compound & space group & functional & thermal expansion anisotropy (α_max − α_min along the cell axes) from 300 K to 1200 K in MD with a DFT-corrected potential [×10⁻⁶ K⁻¹] & magnitude of the mean linear thermal expansion coefficient from 300 to 1200 K [×10⁻⁶ K⁻¹] \\
\hline
HfGeO4 & I41/a & PET-MAD corrected by r²SCAN & 4.0 & 7.35 \\